DFT results

crystal	symmetry	system	method	density of states within about 0.2 eV of the Fermi level [states/eV per atom]	energy relative to the unstrained cell [meV/atom]	mean in-plane stress, positive in tension [GPa]
Ta3Nb3Si4	Amm2	(001)-plane biaxial strain: +1.6%, cell clamped out of plane	GGA-PBE	0.642	10.93	6.866